Simulation summary

According to DFT-HSE06, CsKNiAs<sub>2</sub> (Cmcm) has a computed lowest direct bandgap of 1.83 eV.
At the r2SCAN+rVV10 level, antifluorite Mg<sub>2</sub>C shows a computed lowest direct bandgap of 1.96 eV.
According to PBE0, HfO<sub>2</sub> (Pca2<sub>1</sub>) has a computed lowest direct bandgap of 7.12 eV, a ρ<sub>calc</sub> of 10.46 g/cc and an energy relative to competing phases of 23 meV/atom. When HfO2 (phase not stated) is measured, the smallest direct gap is 5.9 eV. When HfO2 (tetragonal, P42/nmc) is measured, the density is 10.01 g/cm³ (high-temperature phase).
At the DFT-r2SCAN level, LaTiOsO6 (Cmm2) shows a computed lowest direct bandgap of 0.74 eV.
According to DFT-HSE06, NaCa<sub>4</sub>As<sub>3</sub> (P1) has a computed lowest direct bandgap of 1.33 eV.
According to DFT-HSE06, Sr2MgIrO6 (I4/m) has a computed lowest direct bandgap of 1.80 eV.
At the DFT-HSE06 level, K2LiRhCl6 (Fm-3m) shows a computed lowest direct bandgap of 2.89 eV.
According to DFT-PBEsol, RbMn<sub>2</sub>AsPo (I4mm) has a computed lowest direct bandgap of 0.39 eV.